Calculated properties

formula & case & theory & remark & adsorption energy (negative if bound) [eV] \\
\hline
NH2 adsorbed on aminated monoclinic HfO2(001), with 3.8 bridging NH2 and 3.8 bridging OH per nm² & molecular adsorbate, areal density 0.95 nm⁻² & RPBE-D3//r²SCAN+rVV10 & not checked against measurements; the surface is metastable, as it has a lower form & -0.97 \\
TiI4/α-cristobalite SiO2(101), single-silanol density 4.9 nm⁻² & adsorbed without dissociation, 0.61/nm² & ωB97M-V//r²SCAN+rVV10 & the same calculation in r2SCAN+rVV10 missed its lab check & -0.82 \\